* hydroxylated β-Ga2O3(010) at a terminal OH coverage of 5.8 nm⁻² and a bridging OH coverage of 5.8 nm⁻², O atom (in CH3O3S; bonded to S; accepting an H bond from O; one of 2 alike) of the adsorbed product of the step OH* + MeSO3H → O3SMe* + H2O, adsorbate coverage of 0.73 per nm²: r2SCAN ΔSCF on r2SCAN+rVV10 geometries (remark: not checked against measurements; the product may have lower forms) O 1s binding energy minus that of O bonded to S in gaseous CH3SO3H -1.50 eV, initial-state part of the O 1s shift (relative to O bonded to S in gaseous MeSO3H) -0.22 eV, final-state (screening) part of the O 1s shift (relative to O bonded to S in gaseous MeSO3H) -1.28 eV
* C_O with added H near the a-Al2O3/a-InGa3Zn2O8 interface, at a depth of 1.0 Å in amorphous InGa3Zn2O8 from interface 1: HISS (remark: one site in one model; includes a wider rearrangement of the stack; an unsure charge correction; the passivant doesn't stay bonded at the defect; its depth differs with its charge; not checked against measurements) ΔE_pass relative to H2 molecules, EF at mid-gap of a-InGa3Zn2O8 (negative = exothermic) -2.16 eV
* α-cristobalite SiO2(101) with 4.9 Q³ silanols/nm², O atom (in CoHO2; bonded to H and O) of the adsorbed product of the step O-Co(C5H5)* + H2O2 → O-Co(OOH)* + CpH (earlier: CoCp2 binds at O-H and loses Cp as CpH), adsorbate coverage of 0.61 per nm²: r2SCAN on r2SCAN+rVV10 geometries (remark: the product may have lower forms) net Bader charge of the oxygen atom in the ground state -0.65 e, Bader charge on O in the core-hole state, including the charge of the hole -0.62 e, core-hole-induced increase in the adsorbate's Bader electron count (overestimates CT) 0.28
* β-Si3N4(0001) with 6.0 NH2 and 6.0 NH per nm², etch step (*N)2(*NH)SiF + HF(g) → (*N)2SiF2···*NH2 (HF adding across the Si-N back bond (to *NH); biaxially strained by -4%), 1.38 nm² cell: HSE06-D3(BJ)//r2SCAN+rVV10 with a ωB97M-V cluster correction (remark: not checked against measurements) ΔE_ads prior to reaction (< 0 when bound) -0.85 eV
* bixbyite Y2O3, Fe dopant on an Y site (FeY), 6-coordinate Y site, mean Y–O bond length 2.28 Å, spin-only moments 3 μB (charge +2) and 4 μB (charge +1): HSE06 hybrid DFT (remark: the host also self-traps holes; such barriers missed their lab check, and real ones can be far lower) ΔEb for hole capture, q = +1 (classical, from potential energy curves along the configuration coordinate) 0.06 eV, Marcus barrier for hole capture in charge state +1 0.07 eV
* amorphous gallium zinc oxide with an atomic Ga:Zn ratio of 1:1, Ga atom (bonded to 4 O at 1.82 to 1.88 Å) (the highest in coupling of 3 such), quenched, defect-free, sample ID 5: r2SCAN meta-GGA (remark: such values missed their lab check; a learned potential made the glass) ⁷¹Ga NMR quadrupolar coupling parameter C_Q 9.4 MHz, asymmetry ηQ of the quadrupole coupling tensor 0.76
* HBr-induced splitting of In(OH)2(H2O)-NH2 (InN model cluster) at its In–N bond under aqueous conditions, 3 extra explicit H2O, [preassociated etchant] = 1 M, via initial coordination of the entering group to the metal: r2SCAN-D4/SMD//B3LYP-D4 (remark: this method missed its lab check; includes the metal's uptake of water; the metal may hold too few waters) G_rel of the reactant complex (RC) at 25 °C, with the infinitely separated reactants set to zero -65.3 kJ mol⁻¹, ΔG(INT) relative to isolated reactants (bond unbroken, new metal-bound group other than H₂O, T = 25 °C) -81.2 kJ mol⁻¹, relative Gibbs energy of the post-reaction complex (25 °C, separated reactants as zero) -63.8 kJ mol⁻¹
* O vacancy near the interface of HfO2/SiO2 on Si(001) (model 2), 1.6 Å into amorphous SiO2 from interface 3 (second SiO2/HfO2 interface), site bonded to 1 Hf and 2 Si: r2SCAN meta-GGA (remark: one site in one model; one charge is only metastable; the defect moves or rebonds away from this site; not converged with the cell's size; the same calculation in HSE06 missed its lab check) ε(+2/+1) − E_VBM, Si 0.85 eV, ε(+2/0) − E_VBM, Si -0.56 eV
* one Cl atom on free-standing graphene with a divacancy whose 4 rim atoms are replaced by O: RPBE-D3(0) on r2SCAN+rVV10 geometries (remark: r2SCAN+rVV10 missed the one such barrier measured; bonds of the sheet break open; the atom probably desorbs more easily than it passes; partly strain, at r2SCAN+rVV10's lattice constant) energy barrier for passing through the sheet from the landing site 2.28 eV
* Mg+V co-substituted rocksalt AlN (cation-site fractions: 25% Mg, 12.5% V), zero stress, one Al30Mg12V6N48 special quasirandom structure (SQS): r2SCAN+rVV10 volume/cation 17.49 Å^3
* orthorhombic Ta3N5, vanadium dopant on a Ta site, occupying 8f with 6 N neighbours at an average 2.09 Å: r2SCAN with HSE06 band edges (remark: this method missed its lab check) q_max (stable charge states) 4 e, lowest stable defect charge state -2 e
* Ge(110) surface covered with adsorbed hydrogen, reaction Ga(CH3)3(g) + H* → Ga(CH3)2* + CH4(g) (exchange with a surface group; the two bonds swap partners) at a surface Ge atom, 1.36 nm² supercell: transition-state theory on ωB97M-V//r2SCAN+rVV10 with a CCSD(T) cluster correction (remark: not checked against measurements) log₁₀ of the rate of crossing the barrier from the gas, per free site, in s⁻¹, at p = 1 Torr and T = 300 °C -8.3, log₁₀ of the rate of crossing the barrier from the gas, per free site, in s⁻¹, at p = 1 Torr and T = 400 °C -7.0, log₁₀ of the rate of crossing the barrier from the gas, per free site, in s⁻¹, at p = 1 Torr and T = 500 °C -6.1, lg(k/s⁻¹), adsorbed state → TS, at 300 °C 0.4, lg(k/s⁻¹), adsorbed state → TS, at 400 °C 2.1, lg(k/s⁻¹), adsorbed state → TS, at 500 °C 3.4
* W_Ni defect 4.3 Å beneath the Al-terminated (100) surface of NiAl: RPBE on rescaled rev-vdW-DF2 geometries (remark: the same calculation in rev-vdW-DF2 missed its lab check on pure metals; the clean slab may be magnetic) ΔE for host + W(s) → host with W replacing one Ni + Ni(s, ferromagnetic) 2.49 eV
* CoSi2(111) (bare, Si-Co-Si termination), surface Co atom (bonded to 7 Si, and to O and Ru of the adsorbate; 0.7 Å below the adsorbate-free surface's top heavy atom) beside reacted RuO4 (split into O3Ru (on Co and Si) and O (on Co and Si)), adsorbate coverage of 0.91 per nm²: RPBE ΔSCF on r2SCAN+rVV10 geometries (remark: its lab check passed, but had no case like this; its calibration, in a metal, may not carry over; other products may be lower) Co 2p3/2 binding energy (referenced to the Fermi level, calibrated to one measured line) 778.13 eV
* MoH2Cp2 adsorbed on Mo(321) precovered with 10.8 NH per nm², supercell area of 1.67 nm²: rev-vdW-DF2 (remark: this method missed its lab check on clean surfaces; a pose with a barely broken bond is lower; an adsorbed state may be short-lived) binding energy to the surface (negative if bound) -0.51 eV
* Sc(cyclo[CCHCHCHCH])CpCl adsorbed on Sc/Si-terminated ScSi(010) (axes c < a < b): r2SCAN+rVV10//rev-vdW-DF2 (remark: the same calculation in rev-vdW-DF2 missed its lab check) reaction energy to form it from solid scandium and gaseous CH4, HCl and H2 6.09 eV
* TiC [Fm-3m], O trapped at a vacancy of C, O next to 6 Ti, including the vacancy's formation, O taken from O2 gas, removed C referred to the pure element: r2SCAN meta-GGA (remark: not checked against measurements) solution energy without ZPE correction -4.49 eV, zero-point-corrected energy of solution ΔE_sol -4.46 eV
* the gas-phase dissociation AsCl2(NiPr2)⁻ → AsCl(NiPr2)⁻ + Cl: ωB97M-V//ωB97X-D3(BJ) (remark: not checked against measurements) 0 K dissociation energy 3.16 eV
* heavily boron-doped 3C-SiC (F-43m) with 1.56% silicon-site substitution (7.6×10²⁰ cm⁻³), neutral dopants in a periodic supercell, undoped r2SCAN lattice parameters, without SOC: r2SCAN meta-GGA (remark: not checked against measurements) penetration of the Fermi level into the valence band 0.100 eV, conduction band edge energy measured from the Fermi level 1.787 eV
* ZnMgO2 [Pmc2_1, no. 26], Na at an interstitial site (Na_i), ordered alloy, chemical potentials referenced to the elemental phases: r2SCAN with HSE06 band edges (remark: a lower state may be missing; not checked against measurements) formation energy with the Fermi level at midgap 0.18 eV, q minimizing the formation energy E_f(q) at EF = Eg/2 above the VBM 1 e
* amorphous In-Zn oxide (In:Zn = 5:1), In atom (bonded to 5 O; 2.48 Å from the defect) at an O vacancy holding one H (charge -1; as H on metal; the missing O was bonded to 4 In; nearest metals In at 1.7 Å, In at 2.4 Å, In at 2.4 Å, In at 2.8 Å and Zn at 3.4 Å): LAK on r2SCAN geometries (remark: such values missed their lab check, which had only other elements; a learned potential made the glass; metals trap two of the electrons, and in HSE06 such forms are almost never as stable as charge +1) quadrupole coupling constant C_Q of ¹¹⁵In 172 MHz
* non-crystalline InGaZnO4 formed by cooling at 3 kelvin per picosecond, Ga atom (bonded to 4 O; 2.73 Å from the defect) at an O vacancy holding one H (charge -1; as H on metal; the missing O was bonded to 3 Ga; nearest metals Ga at 1.7 Å, Ga at 2.0 Å, Ga at 2.2 Å, Ga at 3.0 Å and Zn at 3.3 Å): r2SCAN meta-GGA (remark: such values missed their lab check; a learned potential made the glass; metals trap two of the electrons, and in HSE06 such forms are almost never as stable as charge +1) ⁷¹Ga NMR quadrupolar coupling parameter C_Q 24.0 MHz, asymmetry ηQ of the quadrupole coupling tensor 0.69
* a single Co adatom on Cu(111) with a quarter monolayer of C: RPBE (remark: not checked against measurements; the adatom is metastable, as it's lower once it enters or rearranges the surface; functionals disagree on its spin; the added element's arrangement is assumed) hopping barrier along the easiest diffusion direction 2.034 eV
* octafluorocyclobutane adsorbed on bare GaN(10-10), coverage 1.01 per nm², intact: r2SCAN+rVV10 surface distortion energy 0.00 eV, distortion energy of the adsorbate, E_dist,ads 0.02 eV, E_int between the deformed adsorbate and surface -0.57 eV, nonlocal dispersion contribution to the adsorption energy -0.33 eV
* amorphous indium gallium oxide with an atomic In:Ga ratio of 1:1, Ga atom (neighbours O at 1.84, 1.89, 1.91 and 2.24 Å; H at 1.66 Å; nearest metal Ga at 2.98 Å; 1.66 Å from the defect) at an O vacancy holding one H (charge +1; as H on metal; the missing O was bonded to 2 In and 1 Ga; nearest metals Ga at 1.7 Å, In at 2.2 Å, In at 2.3 Å, In at 3.6 Å and In at 3.7 Å): LAK on r2SCAN geometries (remark: such values missed their lab check; a learned potential made the glass) ⁷¹Ga NMR quadrupolar coupling parameter C_Q -16.6 MHz, asymmetry ηQ of the quadrupole coupling tensor 0.74
* pre-reactive complex for gas-phase ligand exchange between MoH(O)2Br and AlH3 to form MoH2(O)2 and AlH2Br, in the singlet electronic state: ωB97M-V//ωB97X-D3(BJ) (remark: not checked against measurements) relative enthalpy at 298 K (vs. separated reactants) -95.5 kJ mol⁻¹
* a single Na adatom on monolayer 1T-PtS2: transition-state theory on PBEsol with r2SCAN+rVV10's prefactor (remark: the same calculation in r2SCAN+rVV10 missed its lab check on barriers; only a scale, as the barrier is under 3 kT) adatom hop rate per path along the easy diffusion direction at 100 °C 1.8e+11 s⁻¹, adatom hop rate per path along the easy diffusion direction at 250 °C 3.7e+11 s⁻¹, adatom hop rate per path along the easy diffusion direction at 400 °C 5.6e+11 s⁻¹
* wurtzite AlN with Zn on 16.7% of the cation sites and Hf on 16.7% of the cation sites, (0001) film at -1% biaxial strain, one quasi-random Al32Zn8Hf8N48 cell, uniform polarization reversal through the layered hexagonal structure: DFT-LDA (remark: not checked against measurements) transition-state energy for polarization switching, relative to the initial polar state 358.5 meV per formula unit, total energy change on polarization reversal with the dopant configuration frozen -8.4 meV per formula unit, spontaneous polarisation along c, taken as half the switched charge 127.3 μC/cm²
* the reaction NiH(tmeda)Cl* + H* → Ni(tmeda)Cl* + H2* on Al-terminated Ni2Al3(10-11), tmeda: tetramethylethylenediamine: r2SCAN+rVV10//rev-vdW-DF2 (remark: this method puts whole depositions too far uphill) reaction energy for separately adsorbed reactants and products 0.98 eV
* e⁻ + Ni(OH)(hexafluoroacetylacetonate) → Ni(OH) + rearranged hexafluoroacetylacetonate⁺ + 2 e⁻ in the gas phase, hfac: hexafluoroacetylacetonato: r2SCAN-D4//ωB97X-D3(BJ) (remark: not checked against measurements) minimum energy thermochemically required for the reaction at 0 K 14.68 eV
* HF-induced splitting of AlCl2(H2O)-PH2 (AlP model cluster) at its Al–P bond under aqueous conditions, 3 additional explicit waters, etchant concentration 1 mol/L, via initial coordination of the entering group to the metal: r2SCAN-D4/SMD//B3LYP-D4 (remark: this method missed its lab check; in ωB97M-V/SMD it lies below a neighboring minimum, so is no barrier from that side; includes the metal's uptake of water; the metal may hold too few waters) G_rel of the 3rd TS (Al-P bond-breaking step, T = 25 °C, zero at isolated reactants) -99.5 kJ mol⁻¹
* a-In–Ga–Zn–O with cation ratio In:Ga:Zn = 10:1:1, O atom (bonded to 3 In and 1 Ga; 3.50 Å from the defect) at an O vacancy holding two H (charge 0; as two H on metals; the missing O was bonded to 2 Ga and 1 Zn; nearest metals Ga at 1.6 Å, Ga at 2.1 Å, Zn at 2.1 Å, Ga at 3.2 Å and In at 3.5 Å): LAK on r2SCAN geometries (remark: such values missed their lab check; a learned potential made the glass; includes a lasting rearrangement of the glass) nuclear quadrupole coupling constant C_Q of ¹⁷O -2.58 MHz